Computed values

HISS run on Ti₅W (No. 65) finished: atomic volume = 16.9 Å^3/atom
PBEsol run on A15 V₃Au, Pd_Au, 1 in 8 finished: electronic DOS in a window of about ±0.4 eV centered on the Fermi energy = 1.377 states/eV per atom, spin polarisation near the Fermi level = 2.22 %, total magnetic moment per cell = 3.624 Bohr magnetons, highest spin moment of any atom = 0.134 Bohr magnetons